crystal & space group & case & functional & calculated bandgap [eV] \\
\hline
Hg$_{4}$CdZnS$_{2}$Te$_{4}$ & P3m1 & superlattice, 2/2 stacking & SCAN & 0.00 \\